Simulation summary

- strontium peroxide (Cmcm): PBEsol unit-cell parameter a 5.144 Å, lattice parameter b 8.202 Å, c-axis lattice parameter 4.873 Å, theoretical density 3.865 g/cm³, average distance from each atom to its closest neighbor 1.825 Å, average distance from Sr to its 8 nearest neighbors 2.532 Å [observed: SrO2 (I4/mmm): density 4.78 g/cm³]
- RuFe₂ (Fmmm): PBE unit-cell parameter a 2.870 Å, lattice parameter b 4.275 Å, c-axis lattice parameter 12.43 Å, theoretical density 9.265 g/cm³, average distance from each atom to its closest neighbor 2.478 Å, average distance from Ru to its 14 nearest neighbors 2.739 Å